Calculated properties

When AlTa₂Hf₂C₃ (space group P6₃/mmc, no. 194) is calculated with HISS, the density of states N(E) averaged over approximately EF ± 0.4 eV is 0.207 states/eV per atom.